{"formula": "zinc blende Ge0.5Si0.5", "case": "substitutional Ir on the Ge site, ordered supercell, q = 0, 1 unpaired e⁻, 1×10²⁰ defects/cm³, 300 K, RTA solution of the BTE", "xc": "r2SCAN + T-matrix and Boltzmann transport", "remark": "this method missed its lab check; leaves out scattering by the defect's spin or reorientation; the real, disordered material conducts heat much less well", "ν at 50% cumulative κL [THz]": 2.4, "mean free path below which phonons carry 50% of the heat [nm]": 80}
{"formula": "ZnInGaO4 (IGZO)", "sg": "R3m, #160", "case": "substitutional B on the In site, ordered model, charge +3, 1 unpaired electron, B relaxed off the site, no free-carrier scattering, 1e20 defects/cm³, 300 K, relaxation-time approximation", "xc": "PBEsol (partly with r2SCAN force constants) + T-matrix and Boltzmann transport", "remark": "the same calculation in r2SCAN missed its lab check on dopants that give free carriers; the defect's scattering is probably a little low; leaves out scattering by the defect's spin or reorientation; the real, disordered material conducts heat much less well", "ν at 50% cumulative κL [THz]": 1.2, "mean free path below which phonons carry 50% of the heat [nm]": 240}
{"formula": "diamond cubic Si", "sg": "Fd-3m", "case": "interstitial Ta, charge +2, 3 unpaired electrons, no free-carrier scattering, 1e20 defects/cm³, 300 K, relaxation-time approximation", "xc": "PBEsol (partly with r2SCAN force constants) + T-matrix and Boltzmann transport", "remark": "the same calculation in r2SCAN missed its lab check on dopants that give free carriers; leaves out scattering by the defect's spin or reorientation", "ν at 50% cumulative κL [THz]": 1.1, "mean free path below which phonons carry 50% of the heat [nm]": 840}
{"formula": "alpha-Al2O3", "sg": "R-3c", "case": "interstitial Fe, neutral, 2 unpaired electrons, 1e20 defects/cm³, 300 K, relaxation-time approximation", "xc": "HSE06 (partly with r2SCAN force constants) + T-matrix and Boltzmann transport", "remark": "the same calculation in r2SCAN missed its lab check; leaves out scattering by the defect's spin or reorientation; may not be converged in the phonon mesh", "ν at 50% cumulative κL [THz]": 4.5, "mean free path below which phonons carry 50% of the heat [nm]": 36}
{"formula": "4H-carborundum", "case": "Al in an interstitial position, 4H phase at 300 K, 1 × 10^20 cm^-3 of defects with charge +1, in the relaxation time approximation, ignoring scattering by free carriers", "xc": "HSE06 (partly with r2SCAN force constants) + T-matrix and Boltzmann transport", "remark": "the same calculation in r2SCAN missed its lab check on dopants that give free carriers; the defect's scattering is probably a little low; from a small supercell, whose images affect the defect strongly", "ν at 50% cumulative κL [THz]": 2.6, "mean free path below which phonons carry 50% of the heat [nm]": 1800}